Q: What does r2SCAN+D4 give for C$_{16}$H$_{20}$B$_2$N$_2$ (P2$_1$/c)?
A: The mean atomic volume is 8.9 Å3/atom.